Computed values

a-InGaZnO4, Ga atom (with a share of the trapped electrons; neighbours O at 1.88, 1.91 and 1.93 Å; nearest metal Ga at 2.70 Å; 3.1 Å from the defect) at interstitial H (charge -1; as a hydroxyl; nearest metals Zn at 2.6 Å, Zn at 2.7 Å, In at 2.7 Å, Ga at 3.1 Å and Ga at 3.3 Å) / DFT (r2SCAN) (remark: such values missed their lab check; a learned potential made the glass; metals trap two of the electrons, and in HSE06 such forms are almost never as stable as charge +1; includes a lasting rearrangement of the glass; the sign means little, as η is near 1) / C_Q(⁷¹Ga): -21.5 MHz / EFG asymmetry parameter η: 0.95